Calculated properties

With rev-vdW-DF2, we obtain for the Ir(CH2CHCHCH2)/Ir(211) adsorption system a shortest Ir(adsorbate)–Ir(surface) bond length of 2.55 Å, a shortest C–Ir bond length between adsorbate and surface of 2.15 Å, a d_Ir–C of the adsorbed species of 2.08 Å and a longest intra-adsorbate C-C bond length of 1.49 Å.